Simulation summary

| Crystal | Space group | Functional | Average electron effective mass [m_e] |
|---|---|---|---|
| La5Ti4O15 | P2_1/c | r2SCAN+U | 7.10 |
| HgMnS2 | R-3m | DFT-r2SCAN | 0.77 |
| RbTl3Ce2S6 | C2/m | r2SCAN+rVV10 | 20.00 |
| NaLi2SbCl8 | P-1 | r2SCAN+rVV10 | 2.20 |
| FrTl4Br5 | Immm | r2SCAN+rVV10 | 0.49 |
| CsYGeI6 | P312 | r2SCAN+rVV10 | 4.40 |
| NaTeF5 | Pnma | DFT-r2SCAN | 1.10 |
| K2Cd2SnTe4 | C2/m | r2SCAN+rVV10 | 0.34 |
| Ba3TiSn2O9 | P-3m1 | DFT-r2SCAN | 0.69 |
| Rb2C6O4Br2·2H2O | P2_1/c | r2SCAN+rVV10 | 12.00 |
| Cs3SnF7 | P4/mbm | DFT-r2SCAN | 0.68 |
| WS2 | P-6m2 | r2SCAN+rVV10 | 0.61 |
| Sr2BiVO6 | Cmc21 | DFT-r2SCAN | 13.00 |
| CuCmOTe | P4/nmm | DFT-r2SCAN | 1.50 |
| Cd2PdCl8 | C2/m | r2SCAN+rVV10 | 9.60 |
| C8H18BrLiN2O4 | Fdd2 | r2SCAN+rVV10 | 4.50 |
| Rb3GdSi2O7 | P6_3/mmc | DFT-r2SCAN | 0.56 |
| GaCr5S8 | Cm | DFT-r2SCAN | 3.20 |
| CuTcO4Br | P-1 | DFT-r2SCAN | 6.80 |
| BiIn2AlSe6 | C2/c | r2SCAN+rVV10 | 0.44 |
| C6H5O7PSSn2 | P-1 | r2SCAN+rVV10 | 3.70 |
| K2RaNb2O7 | I4/mmm | DFT-r2SCAN | 0.49 |
| Cs2KInH6 | Fm-3m | DFT-r2SCAN | 0.38 |
| KCaCl3 | Cmcm | r2SCAN+rVV10 | 0.89 |